Calculated properties

Calculations on a (001)-oriented surface of orthorhombic niobium vanadium silicide Nb2VSi6 (C222) (19.5 Å slab) with PET-OMat-S (machine-learned potential) yield a surface energy σ of 1.86 J m-2.
With EAM (force field), we obtain for the (001) surface of Co2Cu3 (Immm) (12.6 Å film) a surface energy σ of 2.32 J m-2.